Calculated properties

| compound | space group | functional | monolayer strain on release from the crystal [%] | centre-to-centre layer separation in the crystal [angstrom] | shortest interlayer contact distance d_min [angstrom] |
|---|---|---|---|---|---|
| BiNi2Se2 | P63/mmc | r²SCAN+rVV10 | -0.3 | 7.60 | 3.50 |
| La3N2 | No. 164 | r²SCAN+rVV10 | -0.5 | 9.62 | 4.37 |